{"formula": "BiGaO3", "sg": "P21/c", "case": "(001) surface, 15.1 Å film", "xc": "DFT-r2SCAN", "ionization potential [eV]": 5.9}
{"formula": "RuTlF6", "sg": "No. 166", "case": "(11-20) surface, 3.9 Å film", "xc": "DFT-r2SCAN", "ionization potential [eV]": 8.2}
{"formula": "Cd3S2Te", "sg": "No. 156", "case": "(11-20) surface, 6.4 Å film", "xc": "r2SCAN+rVV10", "ionization potential [eV]": 5.8}
{"formula": "YBiSe", "sg": "No. 129", "case": "(100) surface, 4.2 Å film", "xc": "TASK", "ionization potential [eV]": 4.7}
{"formula": "ScBN2", "sg": "No. 156", "case": "(11-20) surface, 6.1 Å film", "xc": "vdW-DF-cx", "ionization potential [eV]": 2.6}
{"formula": "ZrSnSe4", "sg": "No. 11", "case": "two-dimensional (2D) nanosheet, 1 layer", "xc": "r2SCAN+D3(BJ)", "ionization potential [eV]": 6.2}
{"formula": "Cu2HfSSe2", "sg": "No. 12", "case": "(001) surface, 13.3 Å film", "xc": "DFT-r2SCAN", "ionization potential [eV]": 4.6}
{"formula": "RbNaO", "sg": "No. 129", "case": "(100) surface, 6.1 Å film", "xc": "DFT-r2SCAN", "ionization potential [eV]": 2.5}